First-principles data

Calculations on GaAl₂P₃ (P3m1, trigonal) with DFT (PBEsol) yield a lattice constant a of 3.861 Å, a lattice constant c of 9.457 Å, a density of 2.945 g/cm³ and a mean distance to the nearest neighbour of 2.363 Å.
With DFT (PBEsol), we obtain for Pt3Cd3Ga2 (Pmm2) (at 16 GPa) (remark: doubtful) a shortest distance from Cd to its first shell of neighbours of 2.714 Å.
With revTPSS, we obtain for InGaPSb (R3m, rhombohedral) a density of states within about 0.2 eV of the Fermi level of 0.131 states/eV per atom.
Calculations on BaZnAsF (P4/nmm, tetragonal) with LAK yield a hole mass (harmonic mean over directions) of 0.467 m_e.
With DFT (r2SCAN), we obtain for KLaSiS₄ (P2₁/m, monoclinic) a shortest distance from La to its first shell of neighbours of 2.888 Å and a longest distance from La to its first shell of neighbours of 2.989 Å.
Calculations on SnGeN2 (I-42d) (at 3 GPa) with DFT (PBE) yield a change in volume of -3.060 %.
With MACE-MPA-0 (machine-learned potential), we obtain for Fe₂MnNi₂ (R-3m, rhombohedral) a volume of 11.3 Å³ per atom.
With DFT (LDA), we obtain for wurtzite copper(I) iodide (remark: doubtful: it includes the strain energy of another functional's geometry) a formation energy of -0.34 eV per atom. In the lab, CuI (F-43m) shows a formation enthalpy of -67.8 kJ/mol (298.15 K).